r²SCAN+rVV10 gives monoclinic Zn₃AsI₂Cl (space group Pm) a 3d orbital population per Zn atom (occupied states) of 10, a mean energy of the filled zinc 3d states measured from the valence band edge of -6.84 eV, a 4s orbital population per As atom (occupied states) of 1.8, a mean energy of the filled arsenic 4s states measured from the valence band edge of -10.47 eV, a 4p orbital population per As atom (occupied states) of 4.6 and a mean energy of the filled arsenic 4p states measured from the valence band edge of -1.98 eV.
r²SCAN+U predicts that orthorhombic MnAg₃F₈ (space group C222) has a 4d orbital population per Ag atom (occupied states) of 9.7, an Ag 4d-band center vs. E_F (occupied states) of -1.88 eV, a 3d orbital population per Mn atom (occupied states) of 4.6, a Mn 3d-band center vs. E_F (occupied states) of -5.72 eV, a 2p orbital population per F atom (occupied states) of 5.6 and a F 2p-band center vs. E_F (occupied states) of -4.45 eV.
r2SCAN gives cubic SnScBa₂O₆ (space group Fm3̄m) a 5p orbital population per Sn atom (occupied states) of 0.9, a Sn 5p-band center vs. E_F (occupied states) of -3.36 eV, a 2p orbital population per O atom (occupied states) of 5.1 and an O 2p-band center vs. E_F (occupied states) of -1.54 eV.
r2SCAN gives tetragonal Sn₂GaGe (space group I4̄2d) a 4s orbital population per Ga atom (occupied states) of 1.2, a Ga 4s-band center vs. E_F (occupied states) of -6.23 eV, a 4p orbital population per Ga atom (occupied states) of 2.1, a Ga 4p-band center vs. E_F (occupied states) of -2.62 eV, a 5s orbital population per Sn atom (occupied states) of 1.3 and a Sn 5s-band center vs. E_F (occupied states) of -7.19 eV.
r²SCAN+rVV10 predicts that monoclinic Er₂PrRb₃S₆ (space group C2/m) has a 4p orbital population per Rb atom (occupied states) of 6.0, a mean energy of the filled rubidium 4p states measured from the valence band edge of -10.11 eV, a 5d orbital population per Pr atom (occupied states) of 1.8, a 5d orbital population per Er atom (occupied states) of 1.8, a 3p orbital population per S atom (occupied states) of 4.9 and a mean energy of the filled sulfur 3p states measured from the valence band edge of -1.37 eV.
r2SCAN gives Ba2Rh3O8 (space group C2/m) a 5p orbital population per Ba atom (occupied states) of 5.8, a mean energy of the filled barium 5p states measured from the valence band edge of -11.61 eV, a 4d orbital population per Rh atom (occupied states) of 7.0, a mean energy of the filled rhodium 4d states measured from the valence band edge of -3.21 eV, a 2p orbital population per O atom (occupied states) of 5.0 and a mean energy of the filled oxygen 2p states measured from the valence band edge of -3.71 eV.
r2SCAN gives cubic InRuNb₆ (space group Pm3̄) a 4d orbital population per Nb atom (occupied states) of 4.2, a Nb 4d-band center vs. E_F (occupied states) of -2.10 eV, a 4d orbital population per Ru atom (occupied states) of 7.2, a Ru 4d-band center vs. E_F (occupied states) of -2.66 eV, a 5s orbital population per In atom (occupied states) of 1.0 and an In 5s-band center vs. E_F (occupied states) of -6.87 eV.
r2SCAN gives monoclinic In₂YLa₆ (space group C2/m) a 5s orbital population per In atom (occupied states) of 1.2, an In 5s-band center vs. E_F (occupied states) of -5.26 eV, a 5p orbital population per In atom (occupied states) of 2.2 and an In 5p-band center vs. E_F (occupied states) of -1.32 eV.